Simulation summary

Compound & Case & Functional & Remark & Result \\
\hline
the reaction NiCp(NO)* → Ni(cyclo[CCHCHCHCH])(NO)* + H* on Ni-terminated δ-Ni2Si(100) (axes b < a < c) precovered with 3.8 Cl per nm² & 1.05 nm² cell & harmonic transition-state theory on rev-vdW-DF2 & this method missed its lab check on clean surfaces' barriers; the layer rearranges into a higher form than its reference, and a lower one may exist; an adsorbate's ring lies on the surface, and has nearly left its metal; no saddle was found on the path; may be too fast, as any rise to the separated fragments isn't counted & log10 of the forward rate constant in s⁻¹ (200 °C) -1.3; log10 of the forward rate constant in s⁻¹ (300 °C) 1.4; log10 of the forward rate constant in s⁻¹ (400 °C) 3.3 \\
a-Ga-Zn-O (cation ratio Ga:Zn = 1:5) & O atom (neighbours Ga at 1.90 Å (which has 4 O), Zn at 1.96 Å (4 O), Zn at 1.98 Å (4 O), Zn at 2.36 Å (5 O)), quenched, defect-free, sample ID 4, 1 eV broadening applied, energy calibrant: measured ZnO peak & r2SCAN with half a core hole & such values missed their lab check; a learned potential made the glass & onset of the O K-edge absorption (where the cross-section reaches 0.25 Mb) 532.31 eV; centroid of the O K-edge absorption (over 528 to 548 eV) 538.73 eV; peak energy of the O K-edge absorption (1st of 2 peaks) 537.2 eV; peak energy of the O K-edge absorption (2nd of 2 peaks) 542.3 eV \\
a-Ga-Zn-O (cation ratio Ga:Zn = 1:1) & O atom (bonded to 1 Ga and 2 Zn; 3.12 Å from the defect) at an O vacancy (charge 0; the missing O was bonded to 1 Ga and 2 Zn; nearest metals Ga at 1.5 Å, Zn at 1.6 Å, Zn at 1.7 Å, Zn at 3.5 Å and Zn at 3.6 Å) & HSE06 on r2SCAN geometries & such values missed their lab check; a learned potential made the glass & quadrupole coupling C_Q of ¹⁷O 4.23 MHz \\
reaction Ru(PhEt)(chd)(g) + 37/3 O3(g) → Ru(s) + 14 CO2(g) + 9 H2O(g) & PhEt: ethylbenzene, chd: 1,3-cyclohexadiene & optB88-vdW//rev-vdW-DF2 & this method missed its lab check, putting depositions too far uphill & electronic reaction energy -93.66 eV; reaction free energy with each gas at 1 bar (200 °C) -99.72 eV; reaction free energy with each gas at 1 bar (300 °C) -101.09 eV; reaction free energy with each gas at 1 bar (400 °C) -102.43 eV \\
2H-AlN & complex formed by aluminum-site lithium and nitrogen-site sulfur, charge +2, spin 3/2, about C3v symmetry, nucleus: N with 3 Al at 1.90 to 1.94 Å and 1 Li at 2.05 Å, with the most spin, mean of 3 alike & PBEsol on HSE06 geometries & the ground state is unsure & isotropic ¹⁴N hyperfine coupling a 5.18 MHz; axial ¹⁴N hyperfine coupling b (A∥ = a + 2b) 9.39 MHz; quadrupole coupling eQVzz/h of ¹⁴N 4.16 MHz; net spin on the atom (in its Voronoi cell) 0.613 electrons \\
amorphous SiO2 with 4.1 OH per nm² & reaction O-H* + WF6 → O-WF5* + HF (first ligand exchange), 1.45 nm² cell & rev-vdW-DF2//r2SCAN+rVV10 & r2SCAN+rVV10 missed its lab check on barriers; one patch of a glass that a learned potential made & activation barrier (largest rise from a minimum to a saddle) 0.65 eV; reverse barrier (largest rise from a minimum to a saddle) 0.46 eV \\
Si on C's site near the interface of SiO2 on 4H-SiC(11-20) & 0.5 Å into the 4H-SiC from interface 1, at a site bonded to 4 Si & TASK & one site in one model; includes a wider rearrangement of the stack; involves a charge that breaks a bond of the interface's own; the same calculation in HSE06 missed its lab check & effective correlation energy U (charge +1) 1.94 eV; effective correlation energy U (charge 0) 0.43 eV; effective correlation energy U (charge -1) 0.74 eV \\
reaction CO2* → CO* + O* on Si-terminated Mo3Si(110) precovered with 17.0 O per nm² & surface cell area 1.35 nm² & harmonic transition-state theory on rev-vdW-DF2 & this method missed its lab check on clean surfaces' barriers; the surface itself rearranges; the layer rearranges into a lower form than its reference; an adsorbed state may be short-lived; the layer has a lower arrangement that the search missed; counts from the reactant's rearranged layer; the top may be too high, as its layer is in a higher form than the reactant's; the search may have missed a lower arrangement of the layer; may include a further rebuilding of the surface & log10 of the forward rate constant in s⁻¹ (200 °C) -5.6; log10 of the forward rate constant in s⁻¹ (300 °C) -2.5; log10 of the forward rate constant in s⁻¹ (400 °C) -0.2 \\